Computed values

We ran DD-PBE0 on r²SCAN geometries on interstitial Li in amorphous Zr2Al2O7 (charge +1, Fermi level at mid-gap, mean over cells' lowest sites) (remark: not checked against measurements; a learned potential made the glass) and found that its solution energy relative to a free Li atom is -4.04 eV.
When the bond scission of adsorbed NH2N that gives NH2* and N* on molybdenum (110) is calculated with r²SCAN+rVV10//rev-vdW-DF2 (remark: not checked against measurements), the reaction energy relative to isolated adsorbed species, without coadsorbate interactions is -1.99 eV.